Computed values

Calculations on the gas-phase DI channel e⁻ + CoH<sub>2</sub> → 2e⁻ + CoH⁺ + H with B2GP-PLYP-D3(BJ)//ωB97X-D3(BJ) (remark: not checked against measurements) yield a thermodynamic energy threshold E<sub>thr</sub> at 0 K of 10.35 eV.